Calculated properties

1. ZrV2B2 (100) surface in No. 139, 8.5 Å thick layer: HSE (remark: doubtful: it includes the strain energy of another functional's geometry) E_surf 3.36 J m⁻²
2. Sn5GeSe6 in No. 12: GGA-PBEsol G_Hill 31.26 GPa, VRH-averaged elastic modulus E 79.14 GPa, Poisson's ratio (Voigt–Reuss–Hill average) 0.266, longitudinal wave speed c_L in a polycrystal 3.983 km s⁻¹, isotropic aggregate V_S 2.249 km s⁻¹, elastic Debye temperature θ_D 252.9 K
3. Ti6N2O in P-31m, Bi substituting for Ti, 5.56% Bi: PBEsol+DMFT largest paramagnetic-state d-shell local moment at long times 0.120 μB, largest instantaneous d-shell moment m_inst 1.560 μB
4. Rb2MgCl2Br2 (100) surface in No. 139, 10.0 Å thick layer: r²SCAN ionization potential (IP) 6.02 eV